Computed values

We ran r²SCAN molecular dynamics on the recoil ejection of GeCl from the surface of H-capped Si0.5Ge0.5(100)-(2×1) surface (one H per dimer atom) in which 6.5 H per nm² have been exchanged for Cl (single trajectory, E_recoil = 7.012 eV, GeCl kicked collectively along the outward normal, 2 Ge–Ge + 1 Ge–Si bonds to the surface, Ge depth 2.05 Å below the top atom, cell area 1.22 nm², 0 K) and found that its force pulling the GeCl back (at 171.88 fs) is 0.75 eV/Å and its force pulling the GeCl back (at 215.6 fs) is 0.35 eV/Å.